Computed values

According to one-shot HSE06 on r2SCAN+rVV10 orbitals and geometries, an unsupported (-111) nanosheet comprising 6 cationic layers of m-ZrO2 (P21/c) (Gd-doped in the first subsurface cation layer, 2 Gd on Zr sites and 1 oxygen vacancy per 44 Å², unpassivated) (remark: not checked against measurements) has a solution energy E_sol referenced to C-type Gd2O3 and monoclinic ZrO2 of 0.341 eV per Gd.
At the r2SCAN+rVV10 level, an unsupported (-111) nanosheet comprising 6 cationic layers of m-HfO2 (P21/c) (2 Hf of the outermost cation layer replaced by Gd, with 1 O vacancy, per 44 Å² cell, no adsorbates) (remark: not checked against measurements) shows a solution energy E_sol referenced to C-type Gd2O3 and monoclinic HfO2 of -0.468 eV per Gd and a ΔE_vac(doped) − ΔE_vac(undoped) with ΔE_vac taken as dopant-side face minus far face of -1.18 eV.
According to r2SCAN on r2SCAN+rVV10 geometries, a free-standing (001) film of 6 cation layers cut from polar orthorhombic (Pca21) Hf0.5Zr0.5O2 (polar axis c, Hf and Zr in alternate planes, 1×2 cell, with 2 × (OH⁻ added on the positive face and H⁺ added on the negative face), doped with 2 Gd for Hf and 1 O vacancy per 53 Å² cell, dopants in the outermost cation layer at the polarization's positive face) (remark: not checked against measurements; includes a lasting rearrangement of the host) has a solution energy E_sol referenced to C-type Gd2O3 and monoclinic HfO2 of -0.372 eV per Gd.